Computed values

crystal; system; theory; remark; (+2/+1) charge transition level above the Si VBM [eV]; (+2/0) charge transition level above the Si VBM [eV]; (+1/0) charge transition level above the Si VBM [eV]
near-interface V_O in the nitrided-SiO2-on-Si(110) system; 3.4 Å into the amorphous SiO2 from interface 1, at a site bonded to 2 Si; TASK; "one site in one model; one charge is only metastable; the same calculation in HSE06 missed its lab check"; -0.23; -1.00; -1.76